DFT results

r²SCAN+rVV10 run on polar orthorhombic (Pca21) ZrO2 with Mg on 3.12% of the cation sites and compensating vacancies on 1.56% of the O sites, (111) film at -1% biaxial strain, one quasi-random Zr31MgO63 cell, uniform polarization reversal with oxygen crossing the cation planes, through Pbcm (remark: this method missed its lab check; real films switch at far lower fields) finished: intrinsic coercive field from the maximum slope of the switching path, forward = 13.4 MV/cm, intrinsic switching field from the maximum slope of the energy path, backward = 13.5 MV/cm
rev-vdW-DF2 run on C₂H₆ adsorbed on Si-terminated IrSi(011) (axes b < a < c) (remark: this method missed its lab check on binding energies) finished: harmonic Gibbs free energy of adsorption at 10 Pa and 200 °C = 0.69 eV, harmonic Gibbs free energy of adsorption at 10 Pa and 300 °C = 0.88 eV, harmonic Gibbs free energy of adsorption at 10 Pa and 400 °C = 1.06 eV
rev-vdW-DF2 run on Mo in place of one W atom 2.2 Å below the W(110) surface finished: Δz of Mo from the topmost clean-surface atoms (positive outward) = -2.17 angstrom, Mo off-centering distance = 0.00 angstrom, distance between Mo and the closest W atom = 2.68 angstrom, net Bader charge of Mo = 0.15 e, largest host-lattice atomic displacement u_max = 0.01 angstrom
BEEF-vdW on rescaled rev-vdW-DF2 geometries run on N_Al defect 2.5 Å beneath the Al/Sc-terminated (111) surface of Al₃Sc, N does not stay on-site when relaxed (remark: the same calculation in rev-vdW-DF2 missed its lab check on pure metals) finished: substitution energy of N for Al (N referenced to gas-phase NH₃ minus 3/2 H₂, Al to solid Al) = 1.01 eV, segregation energy relative to the equivalent site 4.9 Å below the surface (negative if this site is favored) = -0.14 eV